Crystal & Symmetry & Case & Method & Remark & Result & observed \\
\hline
MgHg$_{2}$Be$_{2}$S$_{5}$ & No. 119 & - & r2SCAN meta-GGA & - & calculated E$_{gap}$ 1.71 eV & - \\
Ca$_{2}$NbN$_{3}$ & No. 15 & ε$_{biax}$ = -3% in the (010) plane & PBEsol+DMFT & - & largest persistent d-electron local moment in the paramagnet 0.046 Bohr magnetons; largest instantaneous d-electron local moment 1.578 Bohr magnetons & - \\
SnSTe & P2/m & - & r2SCAN meta-GGA & doubtful: it includes the strain energy of another functional's geometry & enthalpy of formation -0.28 eV per atom & - \\
K$_{4}$Cu$_{2}$AsSb & No. 38 & -3% [100] uniaxial strain & rev-vdW-DF2 & - & calculated E$_{gap}$ 1.08 eV & - \\
YVNi$_{4}$ & No. 216 & - & DFT-LDA & not the ground state & N(E) within ~0.2 eV of E$_{F}$ 1.599 states/eV per atom; electron spin polarization in an energy window around E$_{F}$ 54.35 %; maximum spin magnetic moment on a single atom 1.826 Bohr magnetons & - \\
pyrochlore La$_{2}$Sn$_{2}$O$_{7}$ & - & - & PET-OMat-S+D3(BJ) (machine-learned potential) & - & volume 14.1 Å3/atom & - \\
In$_{2}$Ga$_{3}$P$_{4}$Sb & No. 160 & -3% [11$\bar{2}$0] uniaxial strain & r2SCAN meta-GGA & - & calculated E$_{gap}$ 0.00 eV & - \\
Li2ZnGeSe4 & I-42m & - & HSE06 hybrid DFT & - & D$_{calc}$ 4.200 g cm⁻³; avg. NN distance r$_{NN}$ 2.420 Å; unit cell dimension a 5.573 Å; unit-cell parameter c 11.91 Å; mean distance d$_{avg}$ of the 4 nearest atoms from the Se site 2.471 Å & Li2ZnGeSe4 (monoclinic, Pc): density 4.193 g/cm³ (calculated from X-ray cell) \\
Mo$_{4}$IrRhCu$_{2}$ & No. 123 & ε$_{biax}$ = -1.5% in the (001) plane & HSE06 hybrid DFT & - & N(E) within ~0.2 eV of E$_{F}$ 0.695 states/eV per atom; strain-induced change in total energy 8.468 meV per atom; ⟨σ$_{∥}$⟩ (tension positive) -7.140 GPa & - \\
Al6N5As & R3 & +1% biaxial strain in the (0001) plane & HSE06 hybrid DFT & - & strain along the (0001) plane normal -0.558 % & - \\
Sc$_{2}$BiSbSe$_{6}$ & No. 8 & - & DD-RSH-CAM & - & calculated E$_{gap}$ 1.48 eV & - \\
Sn$_{2}$VTe$_{4}$ & No. 2 & - & r2SCAN meta-GGA & - & maximum spin magnetic moment on a single atom 2.628 Bohr magnetons & - \\
Co$_{2}$AuCu$_{2}$In & No. 156 & - & PBEsol+DMFT & - & largest persistent d-electron local moment in the paramagnet 0.771 Bohr magnetons; largest instantaneous d-electron local moment 1.541 Bohr magnetons; effective mass enhancement 2.437 & - \\
C$_{28}$H$_{14}$O$_{6}$ & No. 14 & external pressure of 2 GPa & r2SCAN+D3(BJ) & - & unit cell dimension a 6.739 Å; b lattice parameter 7.453 Å; unit-cell parameter c 17.10 Å; D$_{calc}$ 1.764 g cm⁻³; avg. NN distance r$_{NN}$ 1.178 Å; shortest C–X distance (X in the first shell) 1.078 Å & - \\
Cu$_{2}$CrSiSe$_{4}$ & No. 31 & - & vdW-DF2 & - & N(E) within ~0.4 eV of E$_{F}$ 0.362 states/eV per atom; electron spin polarization in an energy window around E$_{F}$ 98.74 %; maximum spin magnetic moment on a single atom 3.576 Bohr magnetons & - \\
CsRbK$_{2}$Cl$_{4}$ & No. 10 & - & PET-MAD-S 1.6 (machine-learned potential) & - & K$_{0}$ 16 GPa & - \\